First-principles data

- monoclinic HfO₂ (P2₁/c, no. 14), N–N defect pair (N(O)–N(O)), on O bonded to 3 Hf at 2.08 Å on average and O bonded to 3 Hf at 2.08 Å on average, magnetization 2 μB per cell at charge +2 and 1 μB per cell at charge +1: hybrid DFT (HSE06) (remark: the spin is unsure) generalised configuration coordinate offset ΔQ between the +2 and +1 charge states 2.64 amu^½ Å, maximum atomic displacement between charge states +2 and +1 0.13 Å
- α-quartz SiO₂, Ga–Zr defect pair (Ga(Si)–Zr(Si)), total magnetic moment 2 μB for q = +1 and 1 μB for q = 0, metastable configuration at q = 0: HISS (remark: it has rearranged away from the named sites; the same atoms are lower as another defect) generalised configuration coordinate offset ΔQ between the +1 and 0 charge states 14.27 amu^½ Å, maximum atomic displacement between charge states +1 and 0 1.27 Å